| Formula | Symmetry | Functional | Remark | Result |
|---|---|---|---|---|
| CdNa₂GeS₄ | I4̄, no. 82 | DFT-HSE06 | - | computed direct band gap 3.41 eV; computed band gap with SOC 3.41 eV |
| RhAlO₃ | R3̄, no. 148 | DFT-HSE06 | - | computed direct band gap 3.49 eV |
| Nd2AlN3 | C2/c | DFT-HSE06 | 4f levels left out | computed direct band gap 2.44 eV; computed band gap with SOC 2.25 eV |
| ScBiS₃ | Pnma, no. 62 | DFT-HSE06 | - | computed direct band gap 2.63 eV; computed band gap with SOC 1.96 eV |